Simulation summary

## BiMnF6 (space group P-1)
r2SCAN+U+rVV10 results
remark: the magnetic order is undecided
net magnetic moment: 0.50 μB per atom

## AgAuSe2 (space group P42/mmc)
r²SCAN results
net magnetic moment: 0.00 μB per atom

## CoRuWTe6 (space group P63mc)
r2SCAN+rVV10 results
remark: the magnetic order is undecided
largest atomic moment: 0.47 μB
magnetisation: 0.03 T
size of the spin polarisation at Fermi level: 21 %
lead of parallel spins over the best other order: 0.0 meV per magnetic atom

## CaNi2H2 (space group I4/mmm), u: 5.0, double counting: fixed, bands: pbesol, kelvin: 600
PBEsol+DMFT at 600 K with U = 5 eV and a fixed double counting, paramagnetic results
paramagnet's gap by DMFT: 0.0 eV
mass enhancement by DMFT: 1.40
electronic heat capacity coefficient γ by DMFT, per formula unit: 16.2 mJ/(mol K²)
paramagnet's largest lasting local moment along one axis by DMFT: 0.20 μB
largest instantaneous local moment along one axis by DMFT: 1.03 μB